First-principles data

[r²SCAN] Y2Cr3O12 [P-1]: number of electrons in occupied 4d states per Y atom = 1.0, VBM-referenced center of mass of the occupied Y 4d partial DOS = -3.24 eV, number of electrons in occupied 3d states per Cr atom = 3.9, VBM-referenced center of mass of the occupied Cr 3d partial DOS = -3.96 eV, number of electrons in occupied 2p states per O atom = 4.7, VBM-referenced center of mass of the occupied O 2p partial DOS = -2.38 eV
[r²SCAN] NiIr3Sb8 [P2/m]: number of electrons in occupied 5p states per Sb atom = 3.2, occupied Sb 5p band center relative to the Fermi level = -3.27 eV
[r²SCAN] Pt5In [C2/m]: number of electrons in occupied 5d states per Pt atom = 9.0, occupied Pt 5d band center relative to the Fermi level = -3.17 eV, number of electrons in occupied 5s states per In atom = 1.1, occupied In 5s band center relative to the Fermi level = -7.20 eV, number of electrons in occupied 5p states per In atom = 2.2, occupied In 5p band center relative to the Fermi level = -4.68 eV
[r²SCAN+rVV10] C9H11CdClN6O [P-1]: number of electrons in occupied 4d states per Cd atom = 10, VBM-referenced center of mass of the occupied Cd 4d partial DOS = -6.22 eV, number of electrons in occupied 2p states per C atom = 2.8, VBM-referenced center of mass of the occupied C 2p partial DOS = -4.89 eV, number of electrons in occupied 2p states per O atom = 4.7, VBM-referenced center of mass of the occupied O 2p partial DOS = -2.94 eV
[r²SCAN] LiBiMgO4 [Imma]: number of electrons in occupied 6s states per Bi atom = 1.0, VBM-referenced center of mass of the occupied Bi 6s partial DOS = -8.24 eV, number of electrons in occupied 6p states per Bi atom = 1.1, VBM-referenced center of mass of the occupied Bi 6p partial DOS = -3.50 eV, number of electrons in occupied 2p states per O atom = 5.1, VBM-referenced center of mass of the occupied O 2p partial DOS = -1.53 eV
[r²SCAN] Pt3Al2 [I4/mmm]: number of electrons in occupied 5d states per Pt atom = 9.1, occupied Pt 5d band center relative to the Fermi level = -3.86 eV, number of electrons in occupied 3p states per Al atom = 2.2, occupied Al 3p band center relative to the Fermi level = -5.17 eV
[r²SCAN] Al3RhS6 [R-3]: number of electrons in occupied 3p states per Al atom = 1.7, number of electrons in occupied 4d states per Rh atom = 7.8, VBM-referenced center of mass of the occupied Rh 4d partial DOS = -2.42 eV, number of electrons in occupied 3p states per S atom = 4.6, VBM-referenced center of mass of the occupied S 3p partial DOS = -2.89 eV
[r²SCAN+rVV10] CsMnAmSe3 [Cmcm]: number of electrons in occupied 5p states per Cs atom = 6.0, VBM-referenced center of mass of the occupied Cs 5p partial DOS = -8.51 eV, number of electrons in occupied 3d states per Mn atom = 5.3, VBM-referenced center of mass of the occupied Mn 3d partial DOS = -3.02 eV, number of electrons in occupied 6d states per Am atom = 2.1, number of electrons in occupied 5f states per Am atom = 6.4
[r²SCAN] TlCdO(AsO4) [C2/c]: number of electrons in occupied 6s states per Tl atom = 0.8, VBM-referenced center of mass of the occupied Tl 6s partial DOS = -5.22 eV, number of electrons in occupied 6p states per Tl atom = 0.7, VBM-referenced center of mass of the occupied Tl 6p partial DOS = -3.46 eV, number of electrons in occupied 4d states per Cd atom = 9.9, VBM-referenced center of mass of the occupied Cd 4d partial DOS = -6.62 eV
[r²SCAN+rVV10] C13H14Cl2N4OZn [P2/c]: number of electrons in occupied 2p states per N atom = 3.7, VBM-referenced center of mass of the occupied N 2p partial DOS = -4.62 eV, number of electrons in occupied 1s states per H atom = 0.7, VBM-referenced center of mass of the occupied H 1s partial DOS = -5.75 eV, number of electrons in occupied 3p states per Cl atom = 5.7, VBM-referenced center of mass of the occupied Cl 3p partial DOS = -1.01 eV
[r²SCAN] La6Ag5Au [Cmmm]: number of electrons in occupied 5d states per La atom = 2.3, occupied La 5d band center relative to the Fermi level = -1.84 eV, number of electrons in occupied 4f states per La atom = 0.2, occupied La 4f band center relative to the Fermi level = -1.61 eV, number of electrons in occupied 4d states per Ag atom = 9.7, occupied Ag 4d band center relative to the Fermi level = -5.07 eV
[r²SCAN] NiHg [Pm-3m]: number of electrons in occupied 3d states per Ni atom = 9.1, occupied Ni 3d band center relative to the Fermi level = -1.30 eV, number of electrons in occupied 5d states per Hg atom = 9.9, occupied Hg 5d band center relative to the Fermi level = -7.89 eV
[r²SCAN+U] UNb2O7 [Cmcm]: number of electrons in occupied 2p states per O atom = 4.8, occupied O 2p band center relative to the Fermi level = -5.03 eV
[r²SCAN] AgZrVO5 [C2/c]: number of electrons in occupied 4d states per Ag atom = 9.9, VBM-referenced center of mass of the occupied Ag 4d partial DOS = -1.35 eV, number of electrons in occupied 4d states per Zr atom = 1.7, VBM-referenced center of mass of the occupied Zr 4d partial DOS = -3.87 eV, number of electrons in occupied 3d states per V atom = 2.9, VBM-referenced center of mass of the occupied V 3d partial DOS = -4.36 eV
[r²SCAN] ScNb(PO4)2(SO4) [Cc]: number of electrons in occupied 3d states per Sc atom = 1.1, VBM-referenced center of mass of the occupied Sc 3d partial DOS = -3.72 eV, number of electrons in occupied 4d states per Nb atom = 2.5, VBM-referenced center of mass of the occupied Nb 4d partial DOS = -4.94 eV, number of electrons in occupied 3p states per P atom = 1.0, VBM-referenced center of mass of the occupied P 3p partial DOS = -5.07 eV
[r²SCAN] BaAg10Ga2 [Fmmm]: number of electrons in occupied 4p states per Ga atom = 2.7, occupied Ga 4p band center relative to the Fermi level = -3.41 eV